We ran r2SCAN+rVV10 on a 3-atom Ta cluster on bare C54-TiSi2(001) (lowest form found, including any reaction with the surface) (remark: may include a change of the surface itself; it reacts with the surface, and a lower structure may well be missing; the thin slab distorts; the surface is metastable, as it has a lower form) and found that its shortest Ta-Ta distance in the cluster is 2.74 Å, its nearest-neighbor distance to a surface Si atom is 2.43 Å, its net atomic charge summed over the cluster, Bader method is 1.99 e, its total Hirshfeld spin moment of the cluster is 0.0 Bohr magnetons and its adhesion energy relative to the free cluster frozen in its supported geometry (positive = bound) is 18.96 eV.

When a 2-atom Ta cluster on monolayer MoSe2 (lowest flat-lying form) is calculated with r2SCAN+rVV10 (remark: the flat form isn't level), the shortest Ta-Ta distance in the cluster is 2.33 Å, the nearest-neighbor distance to a surface Se atom is 2.46 Å, the net atomic charge summed over the cluster, Bader method is 0.97 e, the total Hirshfeld spin moment of the cluster is 0.5 Bohr magnetons and the adhesion energy relative to the free cluster frozen in its supported geometry (positive = bound) is 3.11 eV.